Simulation summary

crystal  space group  case  functional  remark  surface energy σ [J/m2]
tetragonal ordered Mn2Co4SiAs0.5P0.5(110) surface  P4/mmm  -  r2SCAN  -  2.05
orthorhombic perovskite calcium manganate(100) surface  -  -  r2SCAN+U  -  1.39
rhombohedral CrMoO3 (chromium molybdenum oxide)  R3c  (10-14) facet  r2SCAN+U  -  1.88
MoMn4Fe3  Fmmm  (010) surface  r2SCAN  -  2.14
rhombohedral AgCa3CoFe3O12(0001) surface  R3  -  r2SCAN  -  0.99
CdMnGeO4  Pnma  (121) surface  r2SCAN+U+rVV10  -  1.19
W4H3  I-43d  (332) surface  r2SCAN  perhaps lowered by a distortion  0.53
trigonal CaAl2C2 (calcium aluminum carbide)  P-3m1  (01-11) facet  r2SCAN  -  1.29